Computed values

compound & symmetry & case & method & result \\
\hline
monoclinic AsIrS$_{4}$ & C2/m, no. 12 & at 600 K & r2SCAN+rVV10 & median v$_{g}$ of heat-carrying phonons along the κ$_{max}$ direction 2.8 km s⁻¹; median τ$_{ph}$ (heat carriers, highest-κ direction) 7.8 ps \\
monoclinic NdP$_{5}$ & P2$_{1}$/m, no. 11 & at 300 K & r2SCAN meta-GGA & median v$_{g}$ of heat-carrying phonons along the κ$_{max}$ direction 2.2 km s⁻¹; median τ$_{ph}$ (heat carriers, highest-κ direction) 17 ps \\
InGaSeS & P-3m1 & at 600 K & r2SCAN+rVV10 & κ-weighted median phonon group velocity for transport along the least conductive direction 1.2 km s⁻¹; median lifetime of phonons carrying heat along the worst-conducting direction 42 ps \\
orthorhombic BaS$_{4}$Sc$_{2}$ & Pnma, no. 62 & at 300 K & r2SCAN meta-GGA & κ-weighted median phonon group velocity for transport along the least conductive direction 2.4 km s⁻¹; median lifetime of phonons carrying heat along the worst-conducting direction 20 ps \\
ZnSnAsP & R3m & at 300 K & r2SCAN meta-GGA & median v$_{g}$ of heat-carrying phonons along the κ$_{max}$ direction 1.9 km s⁻¹; median τ$_{ph}$ (heat carriers, highest-κ direction) 120 ps \\
orthorhombic GaS$_{5}$Sr$_{2}$Y & Cmc2$_{1}$, no. 36 & at 600 K & r2SCAN meta-GGA & median v$_{g}$ of heat-carrying phonons along the κ$_{max}$ direction 1.7 km s⁻¹; median τ$_{ph}$ (heat carriers, highest-κ direction) 2.8 ps \\
orthorhombic AlAuSe$_{2}$ & Ibam, no. 72 & at 300 K & r2SCAN+rVV10 & median v$_{g}$ of heat-carrying phonons along the κ$_{max}$ direction 1.7 km s⁻¹; median τ$_{ph}$ (heat carriers, highest-κ direction) 7.7 ps \\
rhombohedral AuInS$_{2}$ & R$\bar{3}$m, no. 166 & at 600 K & r2SCAN meta-GGA & median v$_{g}$ of heat-carrying phonons along the κ$_{max}$ direction 2.2 km s⁻¹; median τ$_{ph}$ (heat carriers, highest-κ direction) 18 ps \\